Computed values

compound, system, method, remark, result
one Cl atom replacing one O atom in amorphous Ga-Zn oxide (Ga:Zn atomic ratio 1:1), "at an O site originally bonded to Ga at 1.83 Å, Ga at 1.88 Å, Zn at 1.99 Å", DD-PBE0, a learned potential made the glass; not checked against measurements; one site in one model; includes a lasting rearrangement of the glass, "ΔE for filling V_O with ½Cl2 (q = 0 → +1, E_F = E_CBM, negative if favorable) -1.29 eV"
one Cl atom replacing one O atom in amorphous In-Ga oxide (In:Ga atomic ratio 2:1), "at an O site originally bonded to Ga at 1.87 Å, Ga at 1.89 Å, In at 2.41 Å, In at 2.47 Å", hybrid DFT (HSE06), a learned potential made the glass; not checked against measurements; one site in one model; includes a lasting rearrangement of the glass, "ΔE for filling V_O with ½Cl2 (q = 0 → +1, E_F = E_CBM, negative if favorable) -2.17 eV; ΔE for filling V_O with ½Cl2 (q = +2 → +1, E_F = E_CBM, negative if favorable) -1.57 eV"